Simulation summary

DFT (r2SCAN) gives monoclinic Mg$_3$MnS$_4$ in P2/c a hole mass (along [10−1]) of 1.0 m_e, a hole mass (along [101]) of 3.6 m_e and a hole mass (along b) of 6.4 m_e.
r²SCAN+rVV10 gives orthorhombic C$_5$H$_6$OS$_2$ in Pna2$_1$ a hole mass (along b) of 10 m_e, a hole mass (along c) of 14 m_e and a hole mass (along a) of 36 m_e.
DFT (r2SCAN) predicts that orthorhombic BiCuNiSe$_3$ in P2$_1$2$_1$2$_1$ has a hole mass (along b) of 0.68 m_e, a hole mass (along c) of 1.3 m_e and a hole mass (along a) of 1.9 m_e.
DFT (r2SCAN) predicts that Ba5ZrN4F2 in Amm2 has a hole mass (along b) of 0.93 m_e, a hole mass (along c) of 1.0 m_e and a hole mass (along a) of 13 m_e.
DFT (r2SCAN) gives RaPdF6 in R-3m a hole mass (in the ab plane) of 5.6 m_e and a hole mass (along c) of 12 m_e.
r²SCAN+rVV10 predicts that triclinic C$_8$H$_9$NO$_2$S in P-1 has a hole mass (at 17° from [1−11]) of 5.6 m_e, a hole mass (at 26° from a) of 14 m_e and a hole mass (at 7° from [1−1−1]) of 40 m_e.
r²SCAN+rVV10 predicts that triclinic C$_{15}$H$_{14}$BrN$_3$O$_2$S in P-1 has a hole mass (at 11° from the normal to the ac plane) of 4.2 m_e, a hole mass (at 4° from a) of 9.0 m_e and a hole mass (at 2° from the normal to the ab plane) of 42 m_e.
DFT (r2SCAN) predicts that CsLiLa2O4 in Cmcm has a hole mass (along c) of 3.0 m_e, a hole mass (along b) of 7.0 m_e and a hole mass (along a) of 9.9 m_e.
r²SCAN+rVV10 predicts that monoclinic Tl$_4$BiF$_7$ in C2/m has a hole mass (along b) of 2.2 m_e, a hole mass (at 4° from c) of 5.2 m_e and a hole mass (at 4° from the normal to the bc plane) of 25 m_e.
DFT (r2SCAN) predicts that tetragonal Rb$_3$AgF$_7$ in P4/mbm has a hole mass (in the ab plane) of 4.8 m_e.
r²SCAN+rVV10 predicts that monoclinic CsKSiTeS$_2$ in C2/m has a hole mass (at 12° from the normal to the ab plane) of 1.0 m_e, a hole mass (along b) of 1.3 m_e and a hole mass (at 12° from a) of 2.3 m_e.
DFT (r2SCAN) gives monoclinic KNbO$_2$F$_2$ in P2$_1$/m a hole mass (along a) of 1.6 m_e and a hole mass (along b) of 13 m_e.
r²SCAN+U predicts that TiVO4 in I41md has a hole mass (in the ab plane) of 2.5 m_e and a hole mass (along c) of 1.4 m_e.